Computed values

Within DFT-r2SCAN, O substituting for C in Nb4C2SiGe (P-6m2) (1 in 8) is found to have a unit cell dimension a of 3.262 Å, a c-axis length of 12.29 Å, an average nearest-neighbor distance at the 6-coordinate dopant site of 2.255 Å and a relative change in mean atomic volume of 0.066 %.
Within MACE-MPA-0 (machine-learned potential), Rh$_3$La$_2$Ge (#194) is found to have a mean atomic volume of 19.4 A^3/atom.
Within DFT-PBEsol, MnMgRbCl$_6$ (#5) is found to have a VRH shear modulus G of 7.79 GPa, a polycrystalline Young's modulus (Hill) of 20.37 GPa, a largest on-site spin moment of 3.563 μ_B, a Hill-averaged Poisson ratio of 0.307, a longitudinal sound velocity v$_l$ (polycrystalline) of 3.358 km/s and a shear sound speed (polycrystalline) of 1.772 km/s.
Co$_{V}^{×}$ in Ga$_2$Co$_4$MnV (#166) (supercell size: 32 atoms) was studied in DFT-PBEsol, where its DOS near E$_F$ (about ±0.4 eV) equals 0.663 states/eV per atom, its spin polarization near the Fermi level equals 27.89 %, its total spin magnetic moment of the cell equals 25.59 μ_B and its largest on-site spin moment equals 2.909 μ_B.
gallium monoxide(001) surface (#92) (thickness t = 13.5 Å) was studied in WC (remark: doubtful: it includes the strain energy of another functional's geometry), where its surface energy γ equals 1.64 J/m^2.
Within DFT-r2SCAN, the (010) surface of Fe2Pd7 (Fmmm) (11.3 Å film) is found to have a magnetic moment per atom of 1.04 Bohr magnetons per atom.
Within DFT-HSE06, a (110) film of Cs2LiFeCl6 (about 14 Å thick) (remark: not the ground state) is found to have a calculated bandgap of 2.63 eV.
In$_4$TeS (#12) was studied in BLYP, where its formation energy per atom equals -0.37 eV/atom.